Computed values

bare TiN(100), reaction Ru(EtCp)2 → C14H17Ru* + H* (by C-H scission, on the surface's metal atoms; Ru(EtCp)2 = bis(ethylcyclopentadienyl)ruthenium) at a full inhibitor layer of (dimethylamino)dimethyl(octyl)silane (bound by SiMe2(nOct)(NMe2) → SiC12H28N* + ½ H2; 1.1 per nm²), 1.78 nm² cell | rev-vdW-DF2//r2SCAN+rVV10 (remark: not checked against measurements; its electronic state is in doubt) | activation barrier from the adsorbed state 1.86 eV
bare amorphous HfO2, reaction Ru(dmbd)(CO)3 → Ru(dmbd)(CO)2* + CO (Ru(dmbd)(CO)3 = tricarbonyl(2,3-dimethylbutadiene)ruthenium), 1.19 nm² cell | r2SCAN+rVV10 (remark: this method missed its lab check on barriers; a lower path may exist; one patch of a glass that a learned potential made) | activation barrier from the adsorbed state 1.32 eV | ETS − E(separated reactants) -0.05 eV